Simulation summary

Compound  Symmetry  System  Method  Remark  Result
gamma-Zn3P2O8  -  -  LDA  -  hole eff. mass (directional harmonic avg.) 1.957 m_e
alpha-GaAsO4  P3121, No. 152  -  PBEsol  doubtful  hole eff. mass (directional harmonic avg.) 5.856 m_e
WMoO6  P21, No. 4  -2.25% uniaxial strain along [010]  PW91  -  hole eff. mass (directional harmonic avg.) 1.717 m_e
B3 TiC  -  -  r2SCAN  doubtful  hole eff. mass (directional harmonic avg.) 0.905 m_e
YLuAl2O6  P-3m1  -  LDA  -  hole eff. mass (directional harmonic avg.) 1.218 m_e
Pb2ZrSnO6  Amm2, No. 38  -0.75% biaxial strain in the (100) plane  PBEsol  -  hole eff. mass (directional harmonic avg.) 0.604 m_e; strain energy per atom 1.607 meV per atom; avg. in-plane stress (+ = tension) -2.240 GPa
Ca2HfZrO6  P4/mmm  -  LDA  doubtful  hole eff. mass (directional harmonic avg.) 1.232 m_e
SnMgO2  P21/m, No. 11  -  PBE+D3(BJ)  doubtful  hole eff. mass (directional harmonic avg.) 1.171 m_e
HfZrO4  Pc, No. 7  at 8 GPa  r2SCAN  doubtful  hole eff. mass (directional harmonic avg.) 1.696 m_e
KLaTi2O6  P4/mmm  -  PBEsol  doubtful  hole eff. mass (directional harmonic avg.) 1.185 m_e
SrC2-II  -  -1% uniaxial strain along [001]  optB88-vdW  doubtful  hole eff. mass (directional harmonic avg.) 3.550 m_e
Sn5CdO6  Cm, No. 8  -  PBEsol  doubtful  hole eff. mass (directional harmonic avg.) 1.427 m_e
GaAlAs2  P3m1, No. 156  -  GLLB-SC  -  hole eff. mass (directional harmonic avg.) 0.206 m_e
Li2ZnTiH8  P-1, No. 2  -1.5% uniaxial strain along [001]  PBE  doubtful  hole eff. mass (directional harmonic avg.) 1.343 m_e
B1 RbH  -  -2% biaxial strain in the (001) plane  LDA  -  hole eff. mass (directional harmonic avg.) 0.722 m_e; strain energy per atom 2.662 meV per atom; avg. in-plane stress (+ = tension) -0.912 GPa
RbNa5S6  Amm2, No. 38  +3% biaxial strain in the (010) plane  LDA  -  hole eff. mass (directional harmonic avg.) 1.166 m_e; strain energy per atom 5.255 meV per atom; avg. in-plane stress (+ = tension) 1.324 GPa
CO2  C2  -  PBEsol  doubtful  hole eff. mass (directional harmonic avg.) 3.402 m_e
RbLi2Sb  Fm-3m, No. 225  -  SCAN  -  hole eff. mass (directional harmonic avg.) 0.258 m_e
W2Mo2S7Se  Pm  -2.4% biaxial strain in the (001) plane  MS2  -  hole eff. mass (directional harmonic avg.) 0.901 m_e
In3GaSe4  Pm, No. 6  -3.6% uniaxial strain along [100], other dimensions held  PBE+D3(BJ)  -  hole eff. mass (directional harmonic avg.) 0.172 m_e; strain energy per atom 8.355 meV per atom; uniaxial tensile stress (negative in compression) -2.651 GPa
Mg2SnGeO6  R3, No. 146  -  LDA  doubtful  hole eff. mass (directional harmonic avg.) 1.826 m_e
SiO2  C2221  -4.5% biaxial strain in the (100) plane  PBEsol  doubtful  hole eff. mass (directional harmonic avg.) 2.390 m_e
BiSbS3  -  sheet  r2SCAN  doubtful  hole eff. mass (directional harmonic avg.) 1.264 m_e
GaAl2PAs2  P3m1, No. 156  -  LDA  -  hole eff. mass (directional harmonic avg.) 0.164 m_e